First-principles data

| compound | symmetry | theory | remark | result |
|---|---|---|---|---|
| NiGeS | Pca21, no. 29 | r²SCAN | - | 3d-projected electron count per Ni site in the occupied bands 8.7; occupied Ni 3d band centre relative to the VBM -2.26 eV; 4s-projected electron count per Ge site in the occupied bands 1.6; occupied Ge 4s band centre relative to the VBM -8.09 eV; 4p-projected electron count per Ge site in the occupied bands 2.5; occupied Ge 4p band centre relative to the VBM -3.63 eV |
| Pd4Ag3Ga | I4/mmm, no. 139 | r²SCAN | metallic, and in good metals electrons carry most of the heat | B/G 3.92; longitudinal sound velocity 4.21 km s⁻¹; vt 1.84 km s⁻¹; average sound velocity 2.07 km s⁻¹; TD 247 K; minimum lattice contribution to the thermal conductivity 0.70 W/m·K |
| Sr3Ga2N4 | C2/c, no. 15 | r²SCAN | - | mh* (2° from c*) 0.40 m₀; mh* (2° from a) 2.7 m₀; hole mass along the b-axis 3.4 m₀ |
| CaPdGe3 | P2/m, no. 10 | r²SCAN | - | absolute value of the nuclear quadrupole coupling constant of palladium 106 MHz; maximum palladium nuclear quadrupole resonance (NQR) frequency 31.7 MHz |
| Ga13Sn3 | Amm2 | r²SCAN | - | N(EF) including spin-orbit coupling 0.39 per eV per atom |
| CsCo2PdBr8 | R-3 | r2SCAN+U+rVV10 | - | minimum cobalt–bromine bond distance d_min 2.35 Å; minimum palladium–bromine bond distance d_min 2.57 Å; minimum cesium–bromine bond distance d_min 3.78 Å |
| Hf5Co4 | C2/m, no. 12 | r²SCAN | - | average atomic basin volume of hafnium from Bader analysis 15.2 Å³; average atomic basin volume of cobalt from Bader analysis 18.2 Å³ |
| SrEuHf2O6 | Cmmm, no. 65 | r²SCAN | - | magnetization M 0.00 μB per atom |